Computed values

ordered W<sub>0.5</sub>Mo<sub>0.5</sub>O<sub>3</sub>, nanosheet
functional: PBEsol
remark: doubtful
CBM depth below vacuum: 7.09 eV

RuNiCl<sub>6</sub>, nanosheet, +1% in-plane biaxial strain
functional: LAK
CBM depth below vacuum: 6.18 eV

MgI<sub>2</sub>, nanosheet, uniaxial strain of -0.8% in the sheet plane, transverse to the shortest primitive vector
functional: vdW-DF-cx
CBM depth below vacuum: 2.51 eV

BiSb<sub>3</sub>Se<sub>2</sub>Te<sub>4</sub>, nanosheet
functional: PBEsol
CBM depth below vacuum: 4.40 eV

AlSe, sheet, +1.5% uniaxial strain along a shortest lattice vector, other dimensions held
functional: r2SCAN
CBM depth below vacuum: 3.42 eV

GeS<sub>2</sub>, nanosheet, +1.6% in-plane biaxial strain
functional: PBE
CBM depth below vacuum: 4.56 eV

GeSe, sheet
functional: r2SCAN
CBM depth below vacuum: 3.35 eV

CrOCl, nanosheet
functional: HSE06
CBM depth below vacuum: 4.08 eV

SnBi<sub>2</sub>Te<sub>4</sub>, nanosheet
functional: LDA
CBM depth below vacuum: 4.72 eV

CoBr<sub>2</sub>, nanosheet, keeping the CoCl<sub>2</sub> lattice
functional: r2SCAN
CBM depth below vacuum: 5.15 eV

ordered AsSbS<sub>1.5</sub>Te<sub>1.5</sub>, nanosheet
functional: PBE
CBM depth below vacuum: 4.28 eV

InSe, nanosheet
functional: r2SCAN
CBM depth below vacuum: 4.27 eV